Computed values

| crystal | space group | case | method | remark | result |
|---|---|---|---|---|---|
| amorphous Ta2O5 with 4.7 OH per nm² | - | reaction O-H* + Ru(EtCp)(NC4H4) → O-Ru(EtCp)* + pyrrole (Ru(EtCp)(NC4H4) = (ethylcyclopentadienyl)(pyrrolyl)ruthenium), 1.27 nm² cell | HSE06-D3(BJ)//r2SCAN+rVV10 | not checked against measurements; one patch of a glass that a learned potential made; the slab has a lower form | reaction energy with the products still adsorbed, referenced to the separated reactants -1.10 eV; ΔE_rxn (separated reactants → separated products) -0.07 eV; reaction energy from the separated reactants to the separated products, with the surface annealed -0.45 eV; energy required to desorb the gaseous product 1.02 eV |
| Si3Ge (space group P-4m2) with substitutional P occupying 6.25% of the Ge sublattice (7.5×10²⁰ atoms/cm³) | - | atomically ordered alloy, neutral dopants on a regular lattice, r2SCAN cell of the dopant-free crystal, SOC off | HSE06 on r2SCAN geometries | not checked against measurements | number of conduction electrons per impurity atom 1; calculated Eg (undoped host) 0.908 eV |
| β-Si3N4 (0001) with surface densities of 6.0 nm⁻² for NH2 and 6.0 nm⁻² for NH | - | N atom (in C2H11AlHfN3; bonded to 2 H, Al and Hf) of the adsorbed product of the step Hf-N-H* + AlMe3 → Hf-N-AlMe2* + CH4 (earlier: HfCl4 binds at N-H and loses Cl as HCl, then NH3 replaces the grafted group's Cl with NH2, releasing HCl (three times)), θ = 0.67 nm⁻² | r2SCAN+rVV10 | the product may have lower forms | length of the N–H bond 1.01 Å; length of the N–Al bond 1.97 Å; length of the N–Hf bond 2.31 Å; vertical position with respect to the top non-H surface atom prior to adsorption 2.6 Å |
| fluorinated α-Al2O3(0001), with 15.3 F per nm² | - | ligand transfer F* + Al(CH3)3 → CH3* + AlF(CH3)2, which hands CH3 to a top Al atom (originally bonded to 3 O and 3 F), 1.37 nm² cell | ωB97M-V//r2SCAN+rVV10 | not checked against measurements | ΔE_ads before reaction (negative if bound) -0.43 eV; ΔEr between separated reactants and separated products, surface in its lowest-lying structure found 0.79 eV |
| YNi3Ga2 | P6/mmm | r2SCAN structure | r2SCAN + spin-orbit coupling + Boltzmann transport with a constant mean free path | not checked against measurements | orbital MR (B ⊥ I, Bλ = 100 T nm, three-axis average) 3.1 %; orbital MR (B ⊥ I, Bλ = 1000 T nm, three-axis average) 88 %; orbital contribution to the longitudinal magnetoresistance at Bλ = 100 T nm, averaged over x, y and z 1.6 %; orbital contribution to the longitudinal magnetoresistance at Bλ = 1000 T nm, averaged over x, y and z 31 % |
| product complex of the gas-phase protolysis Ir(acac)(CO)2 + N2H4 → Ir(NH2NH)(CO)2 + Hacac | - | singlet; Hacac: acetylacetone (enol), acac: acetylacetonate | PW6B95-D3(BJ)//ωB97X-D3(BJ) | not checked against measurements | enthalpy relative to the separated reactants at 298 K 35.3 kJ mol⁻¹ |
| amorphous form of InGaZnO4 | - | Zn atom (bonded to 4 O; 2.97 Å from the defect) at an O vacancy (charge +2; the missing O was bonded to 1 Ga and 2 Zn; nearest metals Zn at 2.3 Å, Zn at 3.0 Å, Ga at 3.4 Å, Zn at 3.5 Å and Ga at 3.6 Å) | DFT-r2SCAN | such values missed their lab check; a learned potential made the glass; includes a lasting rearrangement of the glass | C_Q(⁶⁷Zn) 33.0 MHz; EFG asymmetry parameter η 0.67 |
| gas-phase reaction RuCp(dmpd) + H2 → RuCpH + Hdmpd | - | dmpd: 2,4-dimethylpentadienyl | CCSD(T)//PBE0-D3(BJ) | not checked against measurements | heat of reaction at 298 K (ΔH, negative if exothermic) 295.6 kJ mol⁻¹ |
| erbium-doped ZrO2 in the polar Pca2_1 phase, Er on 6.25% of cation sites with compensating V_O on 1.56% of O sites | - | fully relaxed (zero stress), one Zr30Er2O63 SQS realization, single ferroelectric domain, Voigt axes 1 ∥ long lattice vector and 3 ∥ P counted from fluorite | r2SCAN+rVV10 | not checked against measurements | e33 -1.50 C m⁻²; e31 -1.24 C m⁻²; e32 -1.78 C m⁻²; e15 -0.17 C m⁻²; e24 0.71 C m⁻² |
| the gas-phase dissociative ionization e⁻ + GeCl2(NMe2)2 → GeCl2(NMe2) + NMe2⁺ + 2 e⁻ | - | - | r2SCAN-D4//ωB97X-D3(BJ) | not checked against measurements; a ground state's spin is unsure; the ion is taken intact, though it has a lower isomer | thermochemical threshold Eth(0 K) 11.22 eV |
| gas-phase dissociative ionization e⁻ + MoCl4(NMe2) → MoCl3(NMe2)⁺ + Cl + 2 e⁻ | - | - | B2GP-PLYP-D3(BJ)//ωB97X-D3(BJ) | not checked against measurements; spin-contaminated | thermochemical threshold Eth(0 K) 9.77 eV |
| [Ru(NH3)2(OH)(H2O)3]²⁺(aq) | - | octahedrally coordinated, doublet spin state | ωB97M-V/SMD//B3LYP-D4 with 12 explicit outer waters | - | net intrinsic atomic orbital charge of the outer-sphere water molecules 0.33 e |
| klockmannite CuSe | P63/mmc | r2SCAN structure | r2SCAN + spin-orbit coupling | - | ρ₀λ product along a (constant mean free path approximation) 17.6 ×10⁻¹⁶ Ω m²; ρλ along the c axis at constant λ 121 ×10⁻¹⁶ Ω m²; ρλ product (constant mean free path, from the direction-averaged conductivity) 24.7 ×10⁻¹⁶ Ω m² |
| hydroxylated α-cristobalite SiO2(101) with 4.9 single silanols per nm² | - | reaction O-H* + AlMe3 → O-AlMe2* + CH4 (first ligand exchange), surface supercell of 1.63 nm² | rev-vdW-DF2//r2SCAN+rVV10 | not checked against measurements | adsorption energy of the reactant before it reacts (negative values mean binding) -0.93 eV; ΔE_rxn from the separated reactants to the separated products -2.29 eV; best-site reaction energy including product desorption, from separated reactants to separated products (best of the sites found) -2.52 eV; reaction energy ΔE, separated reactants → adsorbed products (before desorption) -2.43 eV; energy of desorption of the gaseous product 0.14 eV |
| reaction SiHCl2⁺(g) → SiCl2(g) + H⁺(g) | - | - | ωB97M-V//ωB97X-D3(BJ) | not checked against measurements | ΔE of dissociation at 0 K 7.61 eV |
| HfF4(100) surface | - | reaction Hf* + 4 F* + 3 C2H6(g) → Hf vacancy + HfF(C2H5)3(g) + 3 HF(g) at a top Hf atom (originally bonded to 6 F), cell area 1.52 nm² | rev-vdW-DF2//r2SCAN+rVV10 | r2SCAN+rVV10 missed its lab check on which materials etch | overall reaction energy per atom removed 9.98 eV |